First-principles data

formula, method, energy barrier for the hop [eV]
"diffusion of sulfur via Si⁰–Si²⁺–O in Si(001)/SiO₂ interface model B (entry 45, d(Si–Si) = 2.33 Å, ∠Si–O–Si = 149°)", "r2SCAN (VASP, on a learned potential's structure, repeats: 2x2x1)", 2.83
"Si hopping along O-Si⁴⁺-O at a Si(001)/SiO2 interface, model A (around 17: Si-O-Si 142° and 165°) at -0.8% strain", "HSE06 (VASP, on a learned potential's structure, mesh: 2)", 1.22
As jump across Si(II)-O-Si(IV) bridge no. 21 (bond angle 148°) in model A of the SiO₂/Si(001) interface, "HSE06 (VASP, on relaxed structures, mesh: 1, relaxer: hse06)", 0.95
"Ge moving along the O-Si⁴⁺-O linkage at the boundary of SiO₂ with (110)-oriented silicon (structure D, around site 28, 158° and 135° Si-O-Si bridges)", "HSE06 (VASP, on a learned potential's structure, mesh: 2, spin orbit: False)", 0.17